DFT results

r2SCAN with a full core hole predicts that an O atom (neighbours Zn at 2.00 Å (which has 4 O), Zn at 2.02 Å (4 O), Zn at 2.13 Å (4 O), In at 2.16 Å (5 O)) in amorphous In-Zn oxide (In:Zn = 1:3) (defect-free, quenched sample 1, 1 eV broadening, energy scale calibrated to ZnO's measured peak) (remark: such values missed their lab check; a learned potential made the glass) has a X-ray absorption onset E_onset at the O K edge (0.25 Mb criterion) of 531.92 eV, a centre of gravity of the oxygen K-edge X-ray absorption spectrum over 528–548 eV of 538.28 eV, an O K-edge XANES peak energy (peak 1 of 2) of 533.8 eV and an O K-edge absorption peak energy (2nd of 2 peaks) of 535.7 eV.
LAK with a full core hole on r2SCAN geometries predicts that an O atom (neighbours Zn at 1.93 Å (which has 4 O), Zn at 1.94 Å (4 O), Zn at 1.94 Å (4 O), In at 2.16 Å (6 O)) in amorphous In-Ga-Zn oxide (In:Ga:Zn = 1:1:4) (defect-free, quenched sample 2, 1 eV broadening, energy scale calibrated to ZnO's measured peak) (remark: such values missed their lab check; a learned potential made the glass) has a X-ray absorption onset E_onset at the O K edge (0.25 Mb criterion) of 532.15 eV, a centre of gravity of the oxygen K-edge X-ray absorption spectrum over 528–548 eV of 538.96 eV, an O K-edge XANES peak energy (peak 1 of 4) of 534.6 eV, an O K-edge absorption peak energy (2nd of 4 peaks) of 536.6 eV, an E_peak (O K-edge absorption, peak 3 of 4) of 538.0 eV and a 4th peak energy in O K-XANES (of 4 peaks) of 541.6 eV.
LAK with a full core hole on r2SCAN geometries predicts that an O atom (neighbours Ga at 1.88 Å (which has 4 O), In at 2.09 Å (5 O), In at 2.18 Å (5 O), In at 2.58 Å (6 O); 2.48 Å from the defect) at an O vacancy (charge +2; the missing O was bonded to 3 In; nearest metals In at 2.3 Å, In at 2.3 Å, In at 2.5 Å, In at 3.1 Å and In at 3.2 Å) in amorphous In-Ga-Zn oxide (In:Ga:Zn = 10:1:1) (1 eV broadening, energy scale calibrated to ZnO's measured peak) (remark: such values missed their lab check; a learned potential made the glass) has a X-ray absorption onset E_onset at the O K edge (0.25 Mb criterion) of 531.71 eV, a centre of gravity of the oxygen K-edge X-ray absorption spectrum over 528–548 eV of 538.43 eV, an O K-edge XANES peak energy (peak 1 of 3) of 534.3 eV, an O K-edge absorption peak energy (2nd of 3 peaks) of 537.6 eV and an E_peak (O K-edge absorption, peak 3 of 3) of 546.1 eV.
r2SCAN with a full core hole gives an O atom (neighbours Ga at 1.83 Å (which has 4 O), Ga at 1.87 Å (3 O), Zn at 1.90 Å (4 O); 3.48 Å from the defect) at an O vacancy (charge 0; the missing O was bonded to 3 In and 1 Ga; nearest metals In at 1.5 Å, Ga at 1.8 Å, In at 2.6 Å, In at 2.7 Å and Ga at 3.2 Å) in reduced-density amorphous InGaZnO4 (ρ = 5.53 g cm⁻³) (1 eV broadening applied, energy calibrant: measured ZnO peak) (remark: such values missed their lab check; a learned potential made the glass; includes a lasting rearrangement of the glass) a X-ray absorption onset E_onset at the O K edge (0.25 Mb criterion) of 532.47 eV, a centre of gravity of the oxygen K-edge X-ray absorption spectrum over 528–548 eV of 539.03 eV, an O K-edge XANES peak energy (peak 1 of 3) of 536.1 eV, an O K-edge absorption peak energy (2nd of 3 peaks) of 537.7 eV and an E_peak (O K-edge absorption, peak 3 of 3) of 544.0 eV.